Calculations on orthorhombic MgBeP₄O₁₂ (C222₁) with r2SCAN meta-GGA yield an E_f of -2.51 eV/atom.